DFT results

Formula & Symmetry & Case & Theory & Proportion of the equilibrium crystal habit covered by {001} faces [%] \\
\hline
PbScBa & I4/mmm & face: (0 0 1) & r2SCAN+rVV10 & 50 \\
tetragonal YOCl & P4/nmm & face: (0 0 1) & r2SCAN & 68 \\